Calculated properties

With r²SCAN+rVV10, we obtain for monoclinic Cs3Rb2KH6 in C2/m an unsigned quadrupole coupling constant (QCC) of K of 1.12 MHz and a position of the highest-frequency peak in the potassium NQR spectrum of 0.569 MHz.
With r²SCAN shifted to the HSE06 gap+SOC, we obtain for monoclinic CePtCl6 in C2/m a calculated excess of the optical onset over the energy gap of 0.01 eV, an E_onset (direct absorption, α = 10/μm) of 2.12 eV, a coefficient of direct absorption for 589 nm light of 9.3 per μm and an ideal PCE at 0.5 μm absorber thickness (direct transitions only) of 27.8 %.
With r2SCAN, we obtain for monoclinic Zr2RhGa3 in Cm (remark: metallic, and in good metals electrons carry most of the heat) a bulk-to-shear modulus ratio of 2.40, a vl of 5.16 km/s, a speed of sound (transverse waves) of 2.67 km/s, a Debye velocity of 2.99 km/s, a θD of 344 K and a κ_min of 0.87 W/m·K.
With r2SCAN, we obtain for tetragonal Ra2LaCu2TaO8 in P4/mmm an effective mass of conduction electrons within the a–b plane of 0.64 m₀ and a me* along c of 21 m₀.
Calculations on cubic K2Ca2(SO4)3 in P213 with HSE06 yield a calculated smallest direct band-gap energy Eg,dir of 7.26 eV and a calculated band-gap energy (incl. SOC) of 7.26 eV.
Calculations on monoclinic Sc8Cu2Zn in C2/m with r2SCAN yield a density of states at the Fermi level of 0.82 per eV per atom.
With r²SCAN+rVV10, we obtain for monoclinic PbPaCl6 in C2/m an electron occupation of the 6s subshell per lead atom of 2.0, a DOS-weighted average of E − E_VBM over occupied Pb 6s states of -8.14 eV, an electron occupation of the 6p subshell per lead atom of 1.2, an electron occupation of the 6d subshell per protactinium atom of 2.1, an electron occupation of the 5f subshell per protactinium atom of 1.8 and a DOS-weighted average of E − E_VBM over occupied Pa 5f states of -1.56 eV.
With r2SCAN, we obtain for BaAg2HfF8 in P2/m an electron occupation of the 4d subshell per silver atom of 9.9, a DOS-weighted average of E − E_VBM over occupied Ag 4d states of -0.96 eV, an electron occupation of the 5p subshell per barium atom of 5.9, a DOS-weighted average of E − E_VBM over occupied Ba 5p states of -10.83 eV, an electron occupation of the 5d subshell per hafnium atom of 1.4 and a DOS-weighted average of E − E_VBM over occupied Hf 5d states of -5.49 eV.
With r²SCAN+U, we obtain for monoclinic Rb2PuO3 in C2/m a formation enthalpy of -2.51 eV/atom.
Calculations on VCoIrAl in F-43m with r2SCAN yield an elastic stiffness constant C11 of 307 GPa, an elastic stiffness constant C12 of 187 GPa and an elastic stiffness constant C44 of 151 GPa.
With r²SCAN+rVV10, we obtain for hexagonal InTe in P63/mmc a closest In–Te contact distance of 3.11 Å.
With r2SCAN, we obtain for SrCu(TeO3)2 in C2/c an electron mass parallel to the b-axis of 26 m₀.
With r2SCAN, we obtain for tetragonal Sr2Rh4PdSn3 in P-4m2 an electron occupation of the 4d subshell per rhodium atom of 8.6, a centre of gravity of the occupied Rh 4d states with respect to the Fermi energy of -2.18 eV, an electron occupation of the 4d subshell per palladium atom of 9.3, a centre of gravity of the occupied Pd 4d states with respect to the Fermi energy of -2.75 eV, an electron occupation of the 5s subshell per tin atom of 1.5 and a centre of gravity of the occupied Sn 5s states with respect to the Fermi energy of -7.81 eV.
Calculations on orthorhombic TbFe6Ga6 in Immm with r2SCAN yield an electron occupation of the 5d subshell per terbium atom of 2.5, a centre of gravity of the occupied Tb 5d states with respect to the Fermi energy of -2.79 eV, an electron occupation of the 3d subshell per iron atom of 6.8, a centre of gravity of the occupied Fe 3d states with respect to the Fermi energy of -2.46 eV, an electron occupation of the 4s subshell per gallium atom of 1.2 and a centre of gravity of the occupied Ga 4s states with respect to the Fermi energy of -6.62 eV.
With r2SCAN, we obtain for TaPd8Zn2 in C2/m a formation enthalpy of -0.42 eV/atom.
With r2SCAN, we obtain for tetragonal BaSr2CaCu in P4/mmm a closest Ca–Cu contact distance of 2.95 Å, a closest Sr–Cu contact distance of 3.09 Å and a closest Ba–Sr contact distance of 4.27 Å.
With r2SCAN, we obtain for tetragonal YCuSbO in P4/nmm a main component Vzz of the EFG tensor at Y of 6.33 ×10²¹ V/m², a (Vxx − Vyy)/Vzz at the Y site of 0.00, a main component Vzz of the EFG tensor at Cu of 0.51 ×10²¹ V/m², a (Vxx − Vyy)/Vzz at the Cu site of 0.00, an unsigned quadrupole coupling constant (QCC) of Cu of 2.70 MHz and a position of the highest-frequency peak in the copper NQR spectrum of 1.35 MHz.
With r²SCAN shifted to the HSE06 gap, we obtain for monoclinic AgAl(SO4)2 in C2/m a refractive index n (λ → ∞) of 1.63, an electronic part of the relative permittivity (εel) of 2.67, a n(589 nm) of 1.65, a long-wavelength Δn of 0.027, a birefringence at 589 nm of 0.028 and a Vd of 83.
With r2SCAN, we obtain for trigonal ZnS in P3m1 a pressure coefficient of the band gap dE_g/dP of 58.8 meV/GPa, a calculated hydrostatic deformation potential of the gap (dE_g/dlnV) of -4.62 eV, a calculated dE_g^dir/d ln V of -4.62 eV and a bulk modulus B of 78.6 GPa. Experiment gives ZnS (phase not stated) a pressure slope of the gap of 64 meV/GPa (linear coefficient). Experiment gives ZnS (sphalerite, F-43m) a bulk modulus of 75.2 GPa (adiabatic).
Calculations on tetragonal Ba2VSi2O8 in P4bm with r²SCAN+U yield an electron density-of-states effective mass of 33 m₀, an effective density of states in the conduction band at 300 K of 4.8e+21 cm⁻³, an energy separation to the next conduction band of the same spin of 0.00 eV, an effective hole mass of 9.5 m₀, a density-of-states mass md* for holes of 9.2 m₀ and a VB effective density of states at 300 K of 7e+20 cm⁻³.
With r2SCAN, we obtain for Ti4Ru5Ge in P4/mmm a plasma frequency of 3.36 eV, an RMS Fermi velocity of 6.26 ×10⁵ m/s, a ρλ of 29.1 ×10⁻¹⁶ Ω m², a smallest principal plasma frequency of 0.97 eV, a largest principal plasma frequency of 4.06 eV and a best-axis ρλ of 20.1 ×10⁻¹⁶ Ω m².
With r²SCAN+U, we obtain for NiOsF6 in R-3 an E_hull of 8 meV/atom, a crystal density of 6.13 g/cm^3 and a ΔEf with SOC of -2.045 eV/atom.
With r2SCAN, we obtain for orthorhombic KAsO3 in Pbcn a me* along c of 0.52 m₀, an electron mass parallel to the b-axis of 0.63 m₀ and an electron effective mass along [100] of 0.66 m₀.
Calculations on cubic ZrPt2Zn in Fm-3m with r2SCAN yield an average Bader charge of Zr of 1.89 e, an average Bader charge of Pt of -1.19 e and an average Bader charge of Zn of 0.48 e.
Calculations on CeSbN in P4/nmm with r2SCAN yield a density of states at the Fermi level with spin-orbit coupling of 0.66 per eV per atom.
Calculations on rhombohedral Li4SrP2 in R-3m with HSE06 yield a calculated band gap of 1.65 eV.
Calculations on monoclinic Ba3Ti4O9 in C2 with r²SCAN+U yield an electron occupation of the 5p subshell per barium atom of 5.8, a DOS-weighted average of E − E_VBM over occupied Ba 5p states of -13.49 eV, an electron occupation of the 3d subshell per titanium atom of 2.2, a DOS-weighted average of E − E_VBM over occupied Ti 3d states of -3.47 eV, an electron occupation of the 2p subshell per oxygen atom of 5.1 and a DOS-weighted average of E − E_VBM over occupied O 2p states of -4.75 eV.
Calculations on rhombohedral SbAsTeSe2 in R3m with r²SCAN+rVV10 yield an unsigned quadrupole coupling constant (QCC) of As of 1.54 MHz, a position of the highest-frequency peak in the arsenic NQR spectrum of 0.772 MHz, a main component Vzz of the EFG tensor at Te of -9.66 ×10²¹ V/m² and a (Vxx − Vyy)/Vzz at the Te site of 0.00.
Calculations on triclinic C28H26N4S4 in P-1 with r²SCAN+rVV10 yield an electron density-of-states effective mass of 14 m₀, an effective density of states in the conduction band at 300 K of 1.3e+21 cm⁻³, an energy difference between the first and second conduction bands of 1.65 eV, an effective hole mass of 9.0 m₀, a density-of-states mass md* for holes of 5.6 m₀ and a VB effective density of states at 300 K of 3.3e+20 cm⁻³.
Calculations on cubic PdCr2Se4 in Fd-3m with r2SCAN yield an average Bader charge of Pd of 0.20 e, an average Bader charge of Cr of 1.22 e and an average Bader charge of Se of -0.66 e.
With r2SCAN, we obtain for orthorhombic RhSi in Pnma an elastic stiffness constant C44 of 123 GPa, an elastic stiffness constant C55 of 122 GPa and an elastic stiffness constant C66 of 97.0 GPa.
Calculations on monoclinic In6GaBi2 in C2/m with r²SCAN+rVV10 yield a plasma frequency of 6.02 eV, an RMS Fermi velocity of 9.06 ×10⁵ m/s, a ρλ of 13.4 ×10⁻¹⁶ Ω m², a smallest principal plasma frequency of 5.16 eV, a largest principal plasma frequency of 6.48 eV and a best-axis ρλ of 11.6 ×10⁻¹⁶ Ω m².